We ran HSE06+D3(BJ) on alpha-mercury sulfide ((101̄0) biaxial strain, ε = -3%) and found that its theoretical smallest direct gap is 2.192 eV. In the lab, unstrained HgS (cinnabar (alpha), P3121) shows a band gap of 2.1 eV (direct). When monoclinic AlBN₂ (Pm) is calculated with HSE06, the theoretical smallest direct gap is 4.489 eV.